Relaxed structures from a DFT study of Na on Cd's site at the Te core of the 30° Shockley partial in CdTe (F-43m)

They can include metastable forms and reference structures, such as a clean host or a free molecule. Learned potentials proposed many of the starting structures, and made any amorphous part.

The defect in the dipole's cell (Cd287NaTe288, net moment 1 μB), relaxed in r2SCAN:
576
Lattice="24.8616 -22.7179 1.0841 23.4425 22.7179 -1.3517 0 0 18.5481" pbc="T T T"
Cd 33.189 11.878 -0.65
Cd 17.093 11.753 -0.564
Te 17.13 14.617 -0.557
Te 27.889 7.09 -0.458
Cd 22.484 7.99 -0.458
Cd 30.544 8.064 -0.525
Te 22.479 10.836 -0.492
Te 30.528 10.888 -0.542
Cd 25.154 11.794 -0.486
Te 25.178 14.633 -0.456
Cd 19.823 15.545 -0.473
Cd 27.854 15.609 -0.49
Cd 27.956 4.26 -0.366
Te 19.887 18.397 -0.387
Te 27.903 18.441 -0.401
Cd 22.584 19.361 -0.364
Te 30.88 -0.504 -0.136
Cd 25.556 0.473 -0.135
Cd 33.49 0.516 -0.132
Cd 23.047 -3.318 0.068
Cd 31.105 -3.343 0.1
Te 20.399 -4.273 0.153
Te 36.625 -4.208 0.197
Cd 36.604 -7.095 0.311
Cd 15.14 -3.341 0.349
Te 17.813 -8.116 0.405
Cd 12.437 -7.038 0.649
Cd 39.337 -3.392 0.607
Te 9.761 -8.027 0.758
Te 12.439 -4.24 0.773
Cd 7.143 -3.28 0.886
Te 39.596 -0.514 0.916
Te 47.589 -0.511 0.859
Cd 44.945 0.455 0.922
Te 7.227 -0.45 1.02
Cd 4.593 0.498 1.093
Te 4.864 3.332 1.321
Cd 7.589 4.253 1.337
Cd 39.954 4.365 1.33
Na 13.044 0.216 1.422
Te 7.652 7.111 1.425
Te 39.932 7.165 1.419
Te 13.064 3.265 1.507
Cd 10.365 8 1.525
Cd 37.238 0.753 1.571
Te 37.251 3.507 1.642
Cd 34.539 8.13 1.636
Cd 13.071 11.789 1.623
Cd 15.729 4.142 1.738
Te 15.765 7.026 1.704
Te 34.538 10.938 1.658
Te 31.901 7.117 1.79
Cd 18.437 7.968 1.804
Te 18.447 10.828 1.762
Te 26.504 10.857 1.831
Cd 21.128 11.766 1.825
Cd 29.173 11.824 1.78
Te 21.16 14.616 1.847
Te 29.181 14.651 1.82
Te 21.262 3.29 1.914
Cd 31.935 4.297 1.869
Te 23.857 7.071 1.867
Cd 26.523 8.023 1.859
Cd 23.844 15.573 1.866
Cd 26.587 19.397 1.926
Te 29.31 3.296 1.961
Cd 23.923 4.231 1.955
Te 23.901 18.415 1.952
Te 26.894 -0.492 2.196
Te 34.871 -0.503 2.199
Cd 21.52 0.463 2.169
Cd 29.535 0.473 2.173
Te 18.891 -0.494 2.258
Cd 24.396 -18.453 2.442
Te 24.402 -4.264 2.395
Te 32.499 -4.256 2.433
Cd 27.065 -3.326 2.374
Te 21.712 -19.436 2.52
Te 24.472 -15.617 2.53
Cd 27.158 -14.659 2.491
Te 27.178 -11.816 2.519
Cd 29.863 -10.882 2.524
Te 29.854 -8.032 2.486
Cd 24.467 -7.097 2.49
Cd 32.538 -7.117 2.534
Cd 35.19 -3.372 2.48
Cd 19.02 -3.317 2.455
Cd 19.186 -14.652 2.639
Te 35.242 -11.847 2.6
Cd 21.834 -10.866 2.58
Te 37.95 -8.052 2.644
Te 21.8 -8.041 2.563
Te 19.168 -11.84 2.701
Cd 16.446 -7.116 2.695
Te 16.401 -4.319 2.691
Cd 40.65 -7.165 2.844
Cd 13.779 -10.853 2.862
Te 13.769 -8.046 2.937
Te 40.705 -4.296 2.924
Cd 43.421 -3.38 3.018
Cd 8.41 -7.088 3.08
Cd 11.103 -3.234 3.134
Te 8.436 -4.276 3.184
Te 43.598 -0.531 3.232
Cd 40.989 0.503 3.241
Te 3.257 -0.479 3.408
Cd 8.488 0.502 3.396
Te 11.044 -0.481 3.49
Cd 0.61 0.47 3.457
Te 41.185 3.306 3.632
Te 8.915 3.335 3.662
Cd 38.593 8.112 3.748
Cd 11.692 4.18 3.765
Te 11.685 7.06 3.861
Te 35.904 7.211 3.944
Cd 35.856 4.417 3.973
Cd 14.388 7.947 4.007
Te 14.407 10.827 3.954
Cd 33.183 11.868 3.986
Te 17.185 3.239 4.095
Te 19.81 7.047 4.133
Cd 30.54 8.059 4.112
Te 22.479 10.836 4.146
Te 30.522 10.883 4.094
Cd 17.092 11.754 4.075
Te 17.129 14.618 4.083
Cd 27.853 15.606 4.145
Te 14.861 -0.61 4.213
Te 33.286 3.321 4.195
Cd 19.844 4.192 4.214
Te 27.885 7.085 4.179
Cd 22.482 7.99 4.181
Cd 25.154 11.793 4.152
Te 25.176 14.632 4.182
Cd 19.822 15.546 4.167
Te 27.898 18.437 4.236
Te 25.3 3.294 4.287
Cd 27.95 4.255 4.271
Te 19.886 18.398 4.253
Cd 22.583 19.362 4.279
Te 22.88 -0.489 4.5
Te 30.882 -0.504 4.508
Cd 25.524 0.467 4.494
Cd 33.492 0.517 4.508
Cd 17.409 0.404 4.564
Cd 28.393 -18.442 4.721
Te 28.432 -4.264 4.703
Cd 23.03 -3.318 4.702
Cd 31.106 -3.342 4.739
Te 25.7 -19.413 4.755
Cd 20.431 -18.454 4.85
Te 28.485 -15.599 4.806
Cd 31.182 -14.663 4.823
Te 31.213 -11.81 4.845
Cd 25.84 -10.878 4.841
Te 25.818 -8.039 4.811
Cd 28.493 -7.108 4.801
Te 20.378 -4.265 4.785
Te 36.627 -4.209 4.834
Cd 23.158 -14.659 4.856
Te 23.163 -11.826 4.894
Cd 33.906 -10.89 4.908
Te 33.917 -8.025 4.86
Cd 20.443 -7.087 4.879
Cd 36.606 -7.095 4.947
Te 20.48 -15.628 4.951
Cd 17.813 -10.879 5.014
Te 17.789 -8.067 5.012
Cd 15.061 -3.253 5.035
Te 15.128 -11.797 5.168
Cd 39.338 -3.392 5.243
Cd 12.431 -7.098 5.275
Te 9.746 -8.037 5.39
Te 12.425 -4.299 5.397
Cd 7.14 -3.292 5.506
Te 47.591 -0.511 5.511
Te 39.598 -0.514 5.552
Cd 44.945 0.449 5.564
Te 7.15 -0.461 5.703
Cd 12.682 0.327 5.739
Cd 4.529 0.511 5.763
Te 4.849 3.34 5.959
Cd 7.57 4.273 5.958
Cd 39.957 4.371 5.966
Te 13.021 3.202 6.112
Te 7.641 7.125 6.067
Te 39.933 7.172 6.054
Cd 37.243 0.758 6.206
Cd 10.351 8.019 6.162
Te 37.254 3.512 6.278
Te 15.735 6.98 6.341
Cd 34.537 8.128 6.273
Te 34.535 10.936 6.295
Cd 13.071 11.792 6.259
Cd 15.731 4.086 6.369
Te 31.899 7.114 6.428
Cd 18.409 7.942 6.437
Te 18.437 10.807 6.399
Cd 29.177 11.831 6.417
Cd 31.931 4.294 6.505
Te 23.858 7.071 6.505
Cd 26.524 8.025 6.496
Te 26.508 10.86 6.469
Cd 21.117 11.755 6.461
Te 21.158 14.607 6.485
Te 29.191 14.66 6.455
Cd 23.841 15.568 6.504
Te 21.26 3.289 6.55
Te 29.305 3.294 6.598
Cd 23.922 4.231 6.592
Te 23.903 18.41 6.592
Cd 26.59 19.391 6.565
Te 26.871 -0.493 6.827
Te 34.879 -0.502 6.835
Cd 21.493 0.458 6.788
Cd 29.516 0.47 6.808
Te 18.855 -0.485 6.865
Te 24.39 -4.261 7.029
Cd 27.055 -3.326 7.009
Cd 24.395 -18.454 7.081
Cd 27.16 -14.662 7.13
Te 29.859 -8.035 7.122
Cd 24.461 -7.094 7.125
Te 32.503 -4.257 7.069
Cd 35.194 -3.372 7.117
Cd 18.999 -3.306 7.086
Te 21.714 -19.441 7.158
Te 24.475 -15.619 7.167
Te 27.183 -11.82 7.157
Te 35.238 -11.834 7.24
Cd 21.83 -10.863 7.214
Cd 29.867 -10.884 7.162
Te 21.792 -8.036 7.197
Cd 32.542 -7.117 7.17
Cd 19.181 -14.627 7.272
Te 19.155 -11.812 7.328
Te 37.95 -8.05 7.283
Cd 16.439 -7.104 7.323
Te 16.378 -4.303 7.321
Cd 13.778 -10.863 7.501
Cd 40.65 -7.164 7.483
Te 13.77 -8.056 7.576
Te 40.704 -4.296 7.562
Cd 8.421 -7.072 7.715
Cd 43.42 -3.38 7.658
Cd 11.134 -3.264 7.717
Te 8.451 -4.253 7.815
Te 43.595 -0.531 7.874
Cd 40.987 0.504 7.878
Te 11.188 -0.456 8.015
Cd 8.57 0.503 7.959
Te 3.25 -0.485 8.087
Cd 0.605 0.472 8.116
Te 8.903 3.334 8.284
Te 41.183 3.307 8.269
Cd 11.657 4.175 8.388
Cd 38.595 8.111 8.387
Te 11.686 7.049 8.481
Cd 35.857 4.418 8.609
Te 35.906 7.212 8.58
Cd 14.388 7.946 8.643
Te 14.405 10.823 8.59
Cd 33.181 11.868 8.622
Te 17.19 3.24 8.736
Cd 30.537 8.059 8.748
Te 30.521 10.884 8.731
Cd 17.092 11.749 8.712
Te 17.129 14.613 8.719
Te 33.287 3.321 8.83
Cd 19.852 4.201 8.847
Te 19.806 7.051 8.768
Te 27.882 7.083 8.817
Cd 22.482 7.991 8.816
Te 22.48 10.837 8.782
Cd 25.155 11.795 8.787
Te 25.184 14.635 8.818
Cd 19.822 15.543 8.804
Cd 27.862 15.609 8.781
Te 14.922 -0.611 8.919
Te 25.294 3.291 8.925
Cd 27.946 4.251 8.909
Te 19.886 18.395 8.891
Te 27.918 18.443 8.872
Cd 22.584 19.358 8.917
Te 22.843 -0.487 9.135
Te 30.885 -0.506 9.132
Cd 25.495 0.461 9.126
Cd 33.493 0.518 9.139
Cd 17.464 0.416 9.206
Te 28.434 -4.267 9.332
Cd 23.019 -3.315 9.337
Te 25.7 -19.412 9.397
Cd 28.393 -18.442 9.367
Te 25.82 -8.043 9.44
Cd 28.494 -7.11 9.435
Te 20.362 -4.26 9.415
Cd 31.107 -3.345 9.373
Cd 20.43 -18.455 9.483
Te 28.481 -15.599 9.451
Cd 23.159 -14.662 9.491
Cd 31.175 -14.661 9.471
Te 23.165 -11.83 9.522
Te 31.21 -11.808 9.488
Cd 25.842 -10.881 9.475
Te 33.915 -8.021 9.5
Cd 20.436 -7.085 9.514
Te 36.627 -4.209 9.473
Te 20.48 -15.63 9.573
Cd 33.902 -10.885 9.55
Cd 36.605 -7.096 9.587
Cd 17.808 -10.858 9.65
Te 17.772 -8.041 9.654
Cd 15.06 -3.265 9.68
Te 15.13 -11.797 9.808
Cd 12.425 -7.102 9.904
Cd 39.337 -3.392 9.882
Te 9.741 -8.034 10.027
Te 12.42 -4.296 10.016
Cd 7.159 -3.287 10.15
Te 39.595 -0.513 10.189
Te 47.581 -0.515 10.158
Cd 44.938 0.454 10.206
Te 7.274 -0.452 10.313
Cd 12.772 0.436 10.33
Cd 4.626 0.494 10.392
Te 4.864 3.331 10.595
Cd 7.579 4.26 10.609
Cd 39.954 4.368 10.603
Te 13.02 3.272 10.742
Te 7.646 7.112 10.704
Te 39.931 7.168 10.692
Cd 37.237 0.754 10.842
Cd 10.353 8.01 10.79
Te 37.251 3.508 10.914
Cd 34.538 8.13 10.908
Te 34.537 10.939 10.931
Cd 13.071 11.785 10.899
Cd 15.748 4.116 11.001
Te 15.74 6.997 10.982
Te 18.439 10.809 11.037
Cd 31.934 4.296 11.141
Te 23.852 7.067 11.142
Te 31.901 7.116 11.062
Cd 18.42 7.946 11.08
Cd 26.519 8.024 11.133
Te 26.506 10.86 11.105
Cd 21.12 11.757 11.098
Cd 29.175 11.833 11.054
Te 21.162 14.609 11.121
Te 29.194 14.663 11.094
Cd 23.846 15.569 11.14
Te 21.252 3.284 11.189
Te 29.309 3.295 11.233
Cd 23.919 4.226 11.233
Te 23.912 18.412 11.227
Cd 26.6 19.392 11.201
Te 26.89 -0.497 11.436
Cd 21.482 0.456 11.448
Cd 29.531 0.471 11.433
Te 18.837 -0.508 11.531
Te 34.872 -0.503 11.471
Te 24.397 -4.268 11.649
Cd 27.06 -3.329 11.639
Cd 24.396 -18.453 11.723
Te 32.499 -4.256 11.707
Cd 19.021 -3.334 11.747
Te 21.712 -19.436 11.796
Te 24.471 -15.618 11.807
Cd 27.155 -14.659 11.773
Te 27.178 -11.818 11.796
Cd 21.835 -10.873 11.844
Cd 29.862 -10.882 11.803
Te 21.8 -8.048 11.817
Te 29.855 -8.033 11.762
Cd 24.467 -7.101 11.754
Cd 32.537 -7.116 11.81
Cd 35.19 -3.372 11.754
Cd 19.183 -14.647 11.898
Te 19.164 -11.833 11.94
Te 35.239 -11.842 11.873
Te 37.95 -8.055 11.92
Cd 16.424 -7.093 11.98
Te 16.369 -4.276 11.984
Cd 13.782 -10.861 12.139
Cd 40.649 -7.167 12.119
Te 13.76 -8.051 12.213
Te 40.703 -4.298 12.199
Cd 43.419 -3.382 12.294
Cd 8.426 -7.071 12.36
Cd 11.163 -3.31 12.369
Te 8.466 -4.248 12.461
Te 43.589 -0.532 12.512
Cd 40.982 0.504 12.516
Te 11.315 -0.478 12.574
Cd 8.665 0.491 12.616
Te 3.283 -0.484 12.695
Cd 0.633 0.471 12.74
Te 8.927 3.325 12.928
Te 41.183 3.306 12.906
Cd 38.59 8.108 13.024
Cd 11.663 4.208 13.058
Te 11.688 7.071 13.12
Cd 35.855 4.414 13.246
Te 35.901 7.207 13.217
Te 14.408 10.821 13.23
Cd 14.397 7.944 13.299
Cd 33.179 11.862 13.259
Te 17.171 3.231 13.376
Te 19.8 7.037 13.41
Cd 30.54 8.058 13.384
Te 22.478 10.833 13.419
Te 30.518 10.882 13.368
Cd 17.093 11.751 13.351
Cd 25.153 11.793 13.425
Te 17.13 14.614 13.356
Cd 19.823 15.543 13.44
Cd 27.862 15.608 13.421
Te 33.284 3.32 13.467
Cd 19.849 4.183 13.494
Cd 27.954 4.257 13.544
Te 27.885 7.087 13.451
Cd 22.475 7.986 13.455
Te 25.183 14.633 13.455
Te 19.889 18.395 13.526
Te 27.919 18.442 13.509
Cd 22.586 19.36 13.549
Te 25.305 3.294 13.56
Te 22.919 -0.497 13.732
Cd 25.557 0.468 13.744
Te 30.878 -0.504 13.771
Cd 33.488 0.516 13.777
Cd 17.522 0.436 13.862
Te 25.71 -19.413 14.033
Cd 28.406 -18.448 14.007
Te 20.398 -4.293 14.046
Te 28.43 -4.263 13.97
Cd 23.043 -3.326 13.966
Cd 31.104 -3.342 14.011
Cd 20.429 -18.452 14.122
Te 28.485 -15.604 14.086
Cd 23.154 -14.659 14.13
Cd 31.18 -14.666 14.109
Te 31.211 -11.813 14.123
Cd 25.836 -10.877 14.115
Te 25.814 -8.039 14.079
Te 33.914 -8.026 14.136
Cd 20.453 -7.115 14.144
Cd 28.489 -7.107 14.074
Te 36.624 -4.21 14.108
Te 20.476 -15.627 14.213
Te 23.159 -11.827 14.164
Cd 33.903 -10.892 14.187
Cd 36.603 -7.096 14.221
Cd 17.818 -10.915 14.266
Te 17.8 -8.104 14.25
Te 15.124 -11.802 14.448
Cd 15.095 -3.458 14.398
Cd 39.335 -3.393 14.517
Cd 12.423 -7.125 14.558
Te 9.736 -8.042 14.672
Te 12.41 -4.32 14.682
Te 15.078 -0.675 14.696
Cd 7.161 -3.287 14.8
Te 39.592 -0.514 14.827
Te 47.589 -0.513 14.777
Cd 44.945 0.454 14.836
Te 7.293 -0.453 14.926
Cd 12.483 0.44 15.03
Cd 4.645 0.494 15.007
Te 4.878 3.329 15.233
Cd 39.953 4.367 15.24
Cd 7.6 4.25 15.267
Te 7.652 7.106 15.339
Te 39.93 7.166 15.328
Te 13.003 3.254 15.384
Cd 10.358 8.009 15.446
Cd 37.234 0.754 15.479
Cd 34.536 8.122 15.547
Cd 13.069 11.792 15.535
Te 37.25 3.508 15.552
Te 15.736 6.96 15.626
Te 34.529 10.929 15.569
Cd 15.752 4.059 15.691
Te 31.897 7.113 15.7
Cd 18.406 7.936 15.721
Te 18.437 10.801 15.673
Te 26.508 10.863 15.742
Cd 21.117 11.752 15.736
Cd 29.177 11.831 15.694
Te 29.188 14.658 15.734
Te 21.276 3.29 15.827
Cd 31.933 4.294 15.779
Te 23.862 7.079 15.776
Cd 26.529 8.029 15.77
Te 21.159 14.605 15.757
Cd 23.842 15.568 15.776
Cd 26.594 19.393 15.834
Te 29.308 3.294 15.871
Cd 23.934 4.243 15.867
Te 23.907 18.411 15.861
Te 19.05 -0.522 16.095
Te 26.884 -0.49 16.091
Te 34.87 -0.504 16.108
Cd 21.652 0.474 16.065
Cd 29.527 0.47 16.078
Te 24.398 -4.262 16.296
Te 32.498 -4.257 16.343
Cd 27.061 -3.323 16.28
Te 21.715 -19.436 16.431
Cd 24.398 -18.454 16.356
Te 24.471 -15.618 16.442
Cd 27.157 -14.66 16.407
Te 27.178 -11.818 16.432
Cd 29.862 -10.882 16.439
Te 29.854 -8.033 16.397
Cd 24.463 -7.096 16.397
Cd 32.538 -7.118 16.445
Cd 35.189 -3.373 16.391
Cd 19.044 -3.339 16.366
Cd 19.182 -14.643 16.542
Te 35.24 -11.842 16.512
Cd 21.829 -10.871 16.488
Te 21.796 -8.045 16.468
Te 19.157 -11.83 16.59
Te 37.949 -8.05 16.555
Cd 16.477 -7.266 16.612
Te 16.484 -4.479 16.624
Cd 13.769 -10.867 16.784
Cd 40.649 -7.164 16.755
Te 40.704 -4.296 16.834
Te 13.763 -8.061 16.866
Cd 43.42 -3.38 16.928
Cd 8.417 -7.078 17.006
Cd 11.124 -3.244 17.01
Te 8.452 -4.262 17.106
Te 43.593 -0.53 17.143
Cd 40.984 0.503 17.151
Te 3.279 -0.482 17.306
Te 11.256 -0.48 17.349
Cd 8.655 0.46 17.271
Cd 0.63 0.471 17.364
Te 41.183 3.306 17.542
Te 8.936 3.312 17.576
Cd 38.591 8.103 17.662
Cd 11.696 4.158 17.757
Te 11.692 7.047 17.759
Cd 35.855 4.413 17.885
Te 35.902 7.206 17.856
Cd 14.388 7.949 17.926
Te 14.408 10.826 17.861
Te 15.122 -0.697 18.035
Te 17.201 3.195 18.033
Te 19.811 7.045 18.042
Te 33.284 3.319 18.105
Cd 19.844 4.191 18.122
Te 25.307 3.298 18.198
Te 22.917 -0.487 18.431
Cd 17.644 0.345 18.4
Cd 28.405 -18.447 18.637
Te 28.43 -4.262 18.609
Te 25.709 -19.413 18.667
Te 28.487 -15.602 18.719
Cd 31.184 -14.667 18.741
Te 25.815 -8.038 18.718
Cd 28.49 -7.106 18.71
Cd 20.429 -18.453 18.757
Cd 23.155 -14.66 18.767
Te 23.16 -11.827 18.803
Te 31.212 -11.812 18.758
Cd 25.836 -10.876 18.751
Cd 33.905 -10.891 18.825
Te 33.915 -8.025 18.773
Cd 20.45 -7.094 18.792
Te 20.476 -15.628 18.853
Cd 17.825 -10.923 18.936
Te 15.129 -11.807 19.084
